Computed values

Q: What does PBEsol give for a neutral vacancy on the O sublattice (site 1 of 2) in RuAgBi₂O₆ in R3 (supercell of 30 atoms) (remark: doubtful: the moment doesn't fit the electron count, so bands are partly filled on this k-mesh)?
A: The mean density of states in a window of roughly ±0.4 eV centred on E_F is 0.414 states/eV per atom, the spin polarization near E_F is -14.56 %, the total spin moment per cell is 2.039 μB and the maximum local spin moment is 1.103 μB.

Task: estimate the SevenNet-0+D3(BJ) (machine-learned potential) result for AsNbO₄ in P1̄.
Answer: wavenumber of the lowest-lying optical phonon at the Brillouin zone centre (negative if imaginary) 97.54 cm-1

Q: What does rev-vdW-DF2 give for CaPtSi in Pnma?
A: The mean density of states in a window of roughly ±0.4 eV centred on E_F is 0.454 states/eV per atom.

Task: estimate the PET-OMat-S (machine-learned potential) result for Sc4Ni8Pt8ZnAu3 in Fmm2.
Answer: K_0 166 GPa

Task: estimate the HSE03 result for the (11-20) surface of NaLiCuF6 in P312 (10.1 Å film).
Answer: net spin moment 0.21 μ_B/atom

Q: What does PET-MAD-S 1.6 (machine-learned potential) give for InGaB₃Sb₅ in Cm?
A: The K_0 is 71 GPa.

Q: What does r²SCAN50 give for a neutral Cu interstitial in PbB2O3F2 in P31m (24-atom cell)?
A: The calculated maximum bandgap in the neighbourhood of the Fermi energy is 4.260 eV, the calculated ε(lowest unoccupied) − ε(highest occupied) is 3.012 eV, the total spin moment per cell is 1 μB and the maximum local spin moment is 0.385 μB.

Task: estimate the PBEsol result for Sc₄SbTeSeS in P2/m.
Answer: K_0 83 GPa

Q: What does BEEF-vdW give for a neutral vacancy on the Au sublattice (10-fold site) in Au₇GaSn₂Sb₂ in I4/mmm (supercell of 24 atoms)?
A: The mean density of states in a window of roughly ±0.4 eV centred on E_F is 0.436 states/eV per atom.

Q: What does optPBE-vdW give for a Ga-on-Si substitution in Co₂AlSi in Fm3̄m (1 of 8 replaced) (remark: doubtful: it includes the strain energy of another functional's geometry)?
A: The energy of substitution is 0.27 eV.

Q: What does HSE06 give for a (001) slab of roterbärite (CuPdBiSe₃) (film thickness 20.0 Å)?
A: The electron affinity is 4.21 eV.

Task: estimate the r²SCAN+rVV10 result for a Hg-on-Cd substitution (site 4 of 4) in MgCd₄S₃Se₂ in Cm (1 of 16 replaced).
Answer: energy of substitution 1.15 eV

Q: What does LDA give for a neutral Mg interstitial in D019 Mg₃Y (supercell of 24 atoms)?
A: The mean density of states in a window of roughly ±0.4 eV centred on E_F is 0.678 states/eV per atom.

Q: What does PBEsol+DMFT give for a (110) slab of WRh in P4/mmm (film thickness 7.7 Å)?
A: The largest local d moment surviving at long times in the paramagnet is 0.086 μB, the largest instantaneous d-electron local moment is 1.274 μB and the quasiparticle mass renormalization is 1.057.

Q: What does LDA give for a neutral Hg vacancy (site 3 of 7) in CdHg7S4Se4 in Pm (32-atom cell)?
A: The calculated ε(lowest unoccupied) − ε(highest occupied) is 0.000 eV.

Task: estimate the r²SCAN result for a C-on-N substitution (site 1 of 3) in HfNb₂N₃ in P6̄m2 (1 of 24 replaced).
Answer: energy of substitution 1.38 eV